Calculated properties

crystal & space group & case & functional & remark & result \\
\hline
V$_2$NiRu$_7$Si$_6$ & Fmm2, orthorhombic & biaxially strained by -0.75% in the (001) plane & OFR2 & - & density of states within about 0.4 eV of the Fermi level 0.546 states/eV per atom \\
MgCoZn$_4$O$_6$ & P3, trigonal & - & PBEsol & - & density of states within about 0.4 eV of the Fermi level 0.228 states/eV per atom; spin polarisation near the Fermi level -95.27 %; largest spin moment on one atom 2.487 μB \\
ScNi$_2$Si$_3$ & I4/mmm, tetragonal & +3% [100] uniaxial strain & PBEsol & - & density of states within about 0.4 eV of the Fermi level 0.491 states/eV per atom; energy relative to the unstrained cell 6.793 meV/atom; uniaxial stress, positive in tension 5.301 GPa \\
Ba$_4$Sn$_2$Sb$_5$ & P2/m, monoclinic & in the Ba$_4$Sn$_2$Bi$_5$ lattice & PBEsol & - & density of states within about 0.4 eV of the Fermi level 0.475 states/eV per atom \\
Ba$_3$SrFe$_2$Se$_9$ & P3m1, trigonal & - & PBEsol & not the ground state & density of states within about 0.4 eV of the Fermi level 0.692 states/eV per atom; largest spin moment on one atom 2.754 μB \\
Pt$_6$Cu$_8$SnPb & P-1, triclinic & biaxially strained by -0.5% in the (001) plane & r2SCAN & - & density of states within about 0.4 eV of the Fermi level 0.321 states/eV per atom; energy relative to the unstrained cell 0.516 meV/atom; mean in-plane stress, positive in tension -1.109 GPa \\
Pd20AgAu3 & I4/mmm & +2.4% uniaxial strain along [110], other dimensions held & HSE06 & doubtful: the differences between the cells may be largely numerical noise or rounding & density of states within about 0.4 eV of the Fermi level 1.006 states/eV per atom \\
HfZrSe2Te2 & P-3m1 & - & rev-vdW-DF2 & - & density of states within about 0.4 eV of the Fermi level 0.273 states/eV per atom \\
Ba$_4$Co$_4$SiGe$_3$ & I4mm, tetragonal & biaxially strained by -1% in the (001) plane & r2SCAN & - & density of states within about 0.4 eV of the Fermi level 0.672 states/eV per atom; energy relative to the unstrained cell 1.611 meV/atom; mean in-plane stress, positive in tension -0.954 GPa \\
Fe$_7$Pt$_2$Pd$_5$ & P4/mmm, tetragonal & - & TASK & - & density of states within about 0.4 eV of the Fermi level 0.596 states/eV per atom; spin polarisation near the Fermi level -61.39 %; largest spin moment on one atom 3.331 μB \\
Ba$_3$La$_6$CoCu$_2$ & P-31m, trigonal & P-31m-type order, 33% pairs of dissimilar atoms & HSEsol & - & density of states within about 0.4 eV of the Fermi level 1.265 states/eV per atom \\
RuIrNi$_4$Si$_6$ & Pmm2, orthorhombic & - & HISS+SOC & - & density of states within about 0.4 eV of the Fermi level 0.165 states/eV per atom \\
W$_3$GaC$_2$ & P6$_3$/mmc, hexagonal & biaxially strained by -2.4% in the (0001) plane & PBEsol & - & density of states within about 0.4 eV of the Fermi level 0.640 states/eV per atom; energy relative to the unstrained cell 19.68 meV/atom; mean in-plane stress, positive in tension -9.784 GPa \\
Fe9Al2Pt & P-3m1 & on the lattice of Fe9Al2In & PBEsol & - & density of states within about 0.4 eV of the Fermi level 0.989 states/eV per atom; spin polarisation near the Fermi level -21.81 %; shear modulus (Hill average) 52.58 GPa; Young's modulus (Hill average) 142.1 GPa; elastic constant C11 285.6 GPa; elastic constant C12 117.2 GPa \\
gamma-trititanium pentoxide & - & -3.6% [100] uniaxial strain & r2SCAN-L & - & density of states within about 0.4 eV of the Fermi level 0.689 states/eV per atom \\
Mo$_{10}$B$_4$AsP & I422, tetragonal & +1% [100] uniaxial strain & LDA & - & density of states within about 0.4 eV of the Fermi level 0.676 states/eV per atom \\
Pt3Ni4Ge4 & P3m1 & +2.4% uniaxial strain along [0001], other dimensions held & r2SCAN & - & density of states within about 0.4 eV of the Fermi level 0.417 states/eV per atom; energy relative to the unstrained cell 4.011 meV/atom; uniaxial stress, positive in tension 3.770 GPa \\
Co$_4$Si & I4/m, tetragonal & non-spin-polarized & PBEsol+SOC & - & density of states within about 0.4 eV of the Fermi level 1.560 states/eV per atom \\
PdPtB & P2/m, monoclinic & - & HSE06 & - & density of states within about 0.4 eV of the Fermi level 0.204 states/eV per atom \\
TaZrC$_2$ & C2/m, monoclinic & - & r2SCAN & - & density of states within about 0.4 eV of the Fermi level 0.265 states/eV per atom \\
W$_2$CoIr & Pmma, orthorhombic & biaxially strained by -0.75% in the (010) plane & optPBE-vdW & - & density of states within about 0.4 eV of the Fermi level 0.788 states/eV per atom \\
HfCo$_2$Ga & Pm-3m, cubic & - & LDA & - & density of states within about 0.4 eV of the Fermi level 0.801 states/eV per atom; largest spin moment on one atom 0.000 μB \\
NbCo2 & P63/mmc & -1.5% uniaxial strain along [0001] & MS0 & - & density of states within about 0.4 eV of the Fermi level 1.013 states/eV per atom; spin polarisation near the Fermi level 10.37 %; largest spin moment on one atom 1.382 μB \\
La$_4$BiS$_7$ & P-4m2, tetragonal & 4 GPa & r2SCAN+SOC & - & density of states within about 0.4 eV of the Fermi level 0.215 states/eV per atom \\